1. ordered CdTe0.75S0.25 (P-43m): SCAN+rVV10 cell volume per atom 32 Å³/atom
2. Br6 F3 Lu2 Y1 (C2/m), +1% uniaxial strain along [001], other dimensions held: rVV10 lowest zone-centre optic mode frequency (negative when imaginary) 39.81 1/cm